r2SCAN+U gives Ni5O6 (C2/m) (at 600 K) a heat-carrier mean free path (median) of 20 nm, a median group velocity of heat-carrying phonons of 3.6 km s⁻¹ and a τ_median of heat-conducting phonons of 4.8 ps.
HSE gives geikielite (MgTiO3) (R-3) an electronic part of the relative permittivity (εel) of 4.12, an optical index n of 2.03, a Δn of 0.236, a sub-gap reflectivity R of 0.115 and an electronic polarizability of 6.22 Å³ per formula unit. In the lab, it shows a refractive index of 2.19 (geikielite (hexagonal), mean index).